Computed values

Calculations on the Cr_Al defect in ordered Ga₀.₂₅Al₀.₇₅P (P4̄3m, No. 215) (ordered alloy) with r2SCAN yield a Bader charge of the Cr atom (defect charge +1) of 1.14 e, a Bader charge of the Cr atom (defect charge 0) of 1.13 e, a Bader charge of the Cr atom (defect charge -1) of 1.02 e and a Bader charge of the Cr atom (defect charge -2) of 0.84 e.